scalar-relativistic Hartree-Fock gives the Mg + Tl system (two neutral atoms in free space) (ΔE = E_pair − ΣE_atom, lowest electronic state identified) (remark: not checked against measurements; lacks spin-orbit coupling, which matters here) a pair potential V(r) at r = 0.9 Å of 201.0 eV, a pair potential V(r) at r = 1 Å of 129.7 eV, a pair potential V(r) at r = 1.1 Å of 83.98 eV, a pair potential V(r) at r = 1.2 Å of 55.39 eV, a pair potential V(r) at r = 1.3 Å of 37.32 eV and a pair potential V(r) at r = 1.4 Å of 25.67 eV.
PBEsol + defect scattering theory predicts that tungsten at the silicon position in PtSi [No. 62] (remark: not checked against measurements; the crystal distorts easily, so it may depend on the cell) has an average residual resistivity per at.% over crystal directions, dilute limit of 58.2 μΩ cm per at.%, a Δρ0,a/c in the dilute limit of 59.0 μΩ cm per at.%, a specific residual resistivity along the b axis (dilute limit) of 59.0 μΩ cm per at.% and a Δρ0,c per at.% in the dilute limit of 56.7 μΩ cm per at.%.
r²SCAN+rVV10 on rev-vdW-DF2 geometries predicts that an ordered monolayer of the carboxylic acid C19H38O2 (R-COOH → RCOO* + H*, R = octadecyl, H* on a surface anion) on clean (101) facet of anatase-phase TiO2 (packing density 5.17 molecules/nm², 2 per supercell) (remark: not checked against measurements) has an energy change per molecule on reaction of the gas with the uncoated surface (negative if energy is released) of -2.79 eV.
r²SCAN+rVV10 gives a short-circuited Rh(001)/Hf0.5Zr0.5O2(001)/Rh(001) capacitor with the film in the ferroelectric Pca2_1 phase (8 cation planes thick, ordered alloy, fcc Rh strained to fit the film, abrupt single-domain model, polarization counted from cubic fluorite, at the interface that the polarization points away from) (remark: not checked against measurements; the electrode is strained by up to 6.2%; an electrode reconstructed) an area-normalised count of contacts from film hafnium to electrode rhodium of 11.4 per nm², a minimum distance between Hf in the film and Rh in the electrode of 3.00 angstrom and a mean separation of film Hf and electrode Rh atoms in contact across the interface of 3.35 angstrom.
ωB97M-V/SMD//B3LYP-D4 gives the aqueous cleavage of the Si-O bond of Si(CH3)3-OSi(OH)3 (a cluster model of a silylated oxide or low-k film) by water (helped by H3PO4) (3 more waters included explicitly, 1 mol dm⁻³ etchant, proceeds directly with no adduct) (remark: this method missed its lab check; the change with temperature is unreliable) a Gibbs free energy barrier at 80 °C (largest rise from the reactants or any preceding minimum) of 106.1 kJ/mol, a log10 of the Eyring rate constant per bond (s⁻¹) at 80 °C and 1 M etchant of -2.8, a Gibbs free energy barrier at 160 °C (largest rise from the reactants or any preceding minimum) of 123.5 kJ/mol and a log10 of the Eyring rate constant per bond (s⁻¹) at 160 °C and 1 M etchant of -1.9.
B2GP-PLYP-D3(BJ)//ωB97X-D3(BJ) gives the gas-phase dissociative ionization e⁻ + ZrCp(NH2)2 → Zr(NH2)2 + Cp⁺ + 2 e⁻ (remark: not checked against measurements; a ground state's spin is unsure) a thermochemical reaction threshold ΔE(0 K) of 12.97 eV.
rev-vdW-DF2//r²SCAN+rVV10 predicts that the reaction OH* + nPrCOOH → C4H7O2* + H2O (nPrCOOH = butanoic acid) on methylated a-SiO2 (SiOCH model) with 2.8 Si-CH3 and 1.4 OH per nm² (lateral cell area: 1.45 nm²) (remark: r2SCAN+rVV10 missed its lab check on barriers; one patch of a glass that a learned potential made; the slab may have a lower form) has a ΔE‡ (from the adsorbed state) of 0.83 eV and a transition-state energy referenced to the reactants at infinite separation of -0.08 eV.
B2GP-PLYP-D3(BJ)//ωB97X-D3(BJ) predicts that the gas-phase dissociative electron attachment e⁻ + RuO2Br2 → RuO2Br⁻ + Br (remark: not checked against measurements) has a thermochemical reaction threshold ΔE(0 K) of -0.99 eV.
r²SCAN+rVV10 predicts that the reaction CaCl2* → Ca vacancy + CaCl2(g) at a top Ca atom (originally bonded to 7 F) on CaF2(111) (1.52 nm² cell) (remark: not checked against measurements) has an E_des of the etch product of 6.39 eV.
HSE06 on r²SCAN geometries gives an In atom (neighbours O at 2.06, 2.12, 2.15, 2.18 and 2.57 Å; nearest metal Ga at 3.08 Å; 2.17 Å from the defect) at an O vacancy (charge +1; the missing O was bonded to 3 In; nearest metals In at 1.9 Å, In at 2.2 Å, In at 2.3 Å, Ga at 3.0 Å and Zn at 3.1 Å) in a-In–Ga–Zn–O with cation ratio In:Ga:Zn = 4:2:3 (remark: not checked against measurements; a learned potential made the glass; it may ionize in a larger cell; this method's Ga and In couplings were 30 to 70% too small in two measured radicals; the isotropic part lacks core polarization; this form is never the stable one in HSE06) an a_iso(¹¹⁵In) of 678 MHz, a ¹¹⁵In HFCC (smallest-magnitude principal component) of 655 MHz, a ¹¹⁵In hyperfine coupling tensor principal component (intermediate in magnitude) of 656 MHz and a ¹¹⁵In hyperfine interaction along the principal axis of strongest coupling of 722 MHz.
r²SCAN+rVV10 predicts that one Ru adatom on free-standing monolayer h-BN with a Stone-Wales defect (adsorption site on approach from below) (remark: this method missed its lab check; the atom heals the defect) has a height relative to the layer mid-plane (negative below) of -1.80 angstrom.
DFT (r2SCAN) gives an O atom (bonded to 2 In and 2 Zn; 3.02 Å from the defect) at an O vacancy holding one H (charge -1; as H on metal; the missing O was bonded to 3 In and 1 Zn; nearest metals In at 1.7 Å, In at 2.3 Å, In at 2.5 Å, In at 2.5 Å and Zn at 3.5 Å) in a-In-Zn-O (cation ratio In:Zn = 1:1) (remark: such values missed their lab check; a learned potential made the glass; it may ionize in a larger cell; metals trap two of the electrons, and in HSE06 such forms are almost never as stable as charge +1) a ¹⁷O C_Q of 6.49 MHz and an electric-field-gradient (EFG) asymmetry η of 0.34.